Computed values

Crystal & System & Method & Remark & net charge on the attacked Hf by Bader partitioning [e] & net atomic charge of the leaving O from Bader analysis [e] \\
\hline
non-crystalline Hf2Si2O5N2 & reaction Hf-O + NH3 → Hf-NH2 + H-O of one molecule with one Hf-O bond, at one 2.03 Å bond picked as typical, with the attacked Hf bonded to 5 O and 1 N, and the leaving O to 1 Si and 2 Hf at angles of 84° and 131° to the bond, before the molecule comes & r2SCAN+rVV10 & a learned potential made the glass & 2.63 & -1.50 \\